Calculated properties

Crystal, Space group, Case, Functional, Result
PbSnTe2, R-3m, interstitial F, "the study of a defect (r²SCAN+rVV10, against HSE06's band edges)", "defect formation energy E_f (E_F at midgap, most favorable chemical potentials) 0.43 eV; formation energy of the interstitial with the Fermi level at midgap, referenced to the pure element -3.01 eV"
Ti3C2, "C2/m, No. 12", -, r2SCAN meta-GGA, heat of formation -0.84 eV per atom